First-principles data

We ran HSE12s on MoPt2Au (P4/mmm) and found that its N(E) within ~0.2 eV of E$_F$ is 0.457 states/eV per atom, its average Fermi velocity is 6.051 10⁵ m/s, its Hill shear modulus is 81.17 GPa, its Young's modulus (Voigt–Reuss–Hill average) is 217.9 GPa, its C$_{11}$ is 374.7 GPa and its C$_{12}$ is 135.5 GPa.
When Ba3BN3 (P4/mmm) is calculated with r²SCAN0, the volume is 21 Å³ per atom.
We ran PET-OMat-S (machine-learned potential) on monoclinic cesium lanthanum bismuth telluride (Cs$_2$LaBiTe$_4$) (P2/m) and found that its bulk modulus is 24 GPa.
When hexagonal zirconium niobium aluminum carbide (ZrNbAlC) (P$\bar{6}$m2) is calculated with SCAN+rVV10, the N(E) within ~0.2 eV of E$_F$ is 0.376 states/eV per atom.
When tetragonal Hf-Ni-Al compound HfNi$_6$Al (P4/mmm) is calculated with DFT (r2SCAN), the N(E) within ~0.2 eV of E$_F$ is 0.716 states/eV per atom.
We ran DFT-PBEsol on tetragonal Mg-Ta-Co compound MgTaCo$_2$ (P4/mmm) and found that its lowest Γ-point phonon frequency excluding acoustic modes (imaginary reported as negative) is 146.3 cm^-1.
When LaRhAl4Si2 (P4/mmm) is calculated with PET-OMat-S (machine-learned potential), the lowest Γ-point phonon frequency excluding acoustic modes (imaginary reported as negative) is 42.87 cm^-1.
We ran DSH on B2AsSb (P-4m2) (+1.5% shear strain between [100] and [001]) and found that its calculated direct gap E$_g$,dir is 1.395 eV.
When orthorhombic tantalum molybdenum silicide (Ta$_2$MoSi$_6$) (C222) is calculated with DFT (r2SCAN), the N(E) within ~0.2 eV of E$_F$ is 0.278 states/eV per atom, the Hill shear modulus is 158.0 GPa, the Young's modulus (Voigt–Reuss–Hill average) is 376.2 GPa, the Poisson's ratio (Hill) is 0.190, the v$_L$ (polycrystal) is 7.093 km s⁻¹ and the aggregate shear-wave velocity V$_S$ is 4.387 km s⁻¹.
When cubic ordered VW$_{0.5}$Mo$_{0.5}$ (Fm$\bar{3}$m) (P = 3 GPa) is calculated with DFT (r2SCAN), the lowest Γ-point phonon frequency excluding acoustic modes (imaginary reported as negative) is 197.0 cm^-1.
We ran hybrid DFT (HSE06) on monoclinic NiCuGe$_3$O$_8$ (Cm) (-2.25% biaxial strain parallel to (100)) and found that its volume is 10 Å³ per atom.
When triclinic ordered InAl$_{0.75}$Ga$_{0.25}$O$_3$ (P$\bar{1}$) is calculated with DFT-PBEsol, the ε$_s$ is 27.
When rhombohedral ordered RhAsSe$_{0.25}$S$_{0.75}$ (R3) is calculated with r²SCAN+rVV10 (remark: doubtful: it includes the strain energy of another functional's geometry), the ΔH$_f$ is -0.8 eV/atom.
When trigonal yttrium scandium indium nitride (YScInN$_3$) (P3m1) is calculated with SG4, the C$_{33}$ is 343.1 GPa, the C$_{44}$ is 91.65 GPa, the Poisson's ratio (Hill) is 0.257, the v$_L$ (polycrystal) is 7.196 km s⁻¹, the aggregate shear-wave velocity V$_S$ is 4.114 km s⁻¹ and the Debye temperature (elastic) is 584.3 K.
We ran SevenNet-0 (machine-learned potential) on SrMgAu2Sn2 (P-3m1) (on the lattice of SrMgAu2Ga2) (remark: without LO-TO splitting) and found that its maximum zone-center phonon frequency (no LO-TO splitting) is 236 cm^-1.
When rhombohedral lanthanum boride (La$_2$B) (R$\bar{3}$m) is calculated with SevenNet-l3i5 (machine-learned potential), the volume is 30 Å³ per atom.